DD-r2SCAN run on monoclinic HfO₂, niobium–magnesium defect pair (Nb_Hf–Mg_Hf), ground-state configuration in each charge state (remark: the supercell may bias an open shell's anisotropy; not checked against measurements) finished: dΔE_f/dε for (001) in-plane biaxial strain (positive in tension), q = -2, εF = 0 at the VBM = -10 meV/%, dE_f/dε (uniaxial stress ∥ [100], tensile ε > 0, q = -2, EF = E_VBM) = -86 meV/%
DD-r2SCAN run on α-quartz SiO₂ (space group No. 154), oxygen–zirconium defect pair (Oᵢ–Zr_Si), ground-state configuration in each charge state (remark: the supercell may bias an open shell's anisotropy; not checked against measurements) finished: dΔE_f/dε for (001) in-plane biaxial strain (positive in tension), q = -1, εF = 0 at the VBM = -136 meV/%, lowest slope of formation energy vs. tensile strain among defect orientations, uniaxial stress along [100], charge -1, Fermi level at the valence band maximum = -106 meV/%, upper limit over orientations of the formation energy vs. tensile strain slope, uniaxial stress along [100], charge -1, Fermi energy at the valence band edge = -4 meV/%